{"compound": "ZrAgGa", "space_group": "#107", "method": "MACE-MPA-0 (machine-learned potential)", "elastic constant C44 [GPa]": 58.86, "Poisson's ratio (Hill average)": 0.335, "longitudinal speed of sound in a polycrystal [km/s]": 4.321, "transverse speed of sound in a polycrystal [km/s]": 2.155, "elastic Debye temperature [K]": 272.8}
{"compound": "NiPt2Ag3Bi6", "space_group": "#148", "method": "HSE06", "volume [Å³ per atom]": 23.9}
{"compound": "CaCr2As2", "space_group": "#164", "method": "PBEsol", "remark": "not the ground state", "transverse speed of sound in a polycrystal [km/s]": 2.648, "elastic Debye temperature [K]": 322.7}
{"compound": "TiNi5", "space_group": "#65", "method": "vdW-DF-cx", "remark": "doubtful: it includes the strain energy of another functional's geometry", "energy of formation [eV per atom]": -0.32}
{"compound": "RuPdSi", "space_group": "#129", "method": "PBEsol", "density of states within about 0.4 eV of the Fermi level [states/eV per atom]": 0.989, "highest zone-centre vibration of the computed cell [cm⁻¹]": 423.5}
{"compound": "Lu2RuP", "space_group": "#38", "method": "r2SCAN", "volume [Å³ per atom]": 19.4}
{"compound": "Mg2CdTeSe2", "space_group": "#4", "method": "PBEsol", "static permittivity": 8.6}
{"compound": "BaPdO3", "space_group": "P63mc", "method": "DSH", "calculated smallest direct gap [eV]": 4.969}
{"compound": "Ba2AuP", "space_group": "Fm-3m", "method": "r2SCAN+D3(BJ)", "volume [Å³ per atom]": 29.9}
{"compound": "InGaB2N4", "space_group": "#38", "system": "uniaxial strain ∥ [010]: +1.2%", "method": "r2SCAN", "energy relative to the unstrained cell [meV/atom]": 1.282, "uniaxial stress, positive in tension [GPa]": 3.611}
{"compound": "Hf2CoCu", "space_group": "#225", "method": "AM05", "volume [Å³ per atom]": 15.6}
{"compound": "InGa5P4As2", "space_group": "#1", "method": "HSE06", "calculated smallest direct gap [eV]": 1.815, "hole mass (harmonic mean over directions) [m_e]": 0.192}
{"compound": "Ti2RhAl3", "space_group": "#156", "method": "LDA", "density of states within about 0.2 eV of the Fermi level [states/eV per atom]": 0.660}
{"compound": "Rh4Sn3Pb5", "space_group": "P-43m", "system": "+1.2% uniaxial strain along [110]", "method": "r2SCAN", "lowest optical phonon at the zone centre (negative if imaginary) [cm⁻¹]": 44.98}
{"compound": "TiW4", "space_group": "#166", "method": "PET-OMat-S (machine-learned potential)", "volume [Å³ per atom]": 16.1}
{"compound": "MgCd3Te2S2", "space_group": "#42", "method": "PBEsol", "volume [Å³ per atom]": 28.7}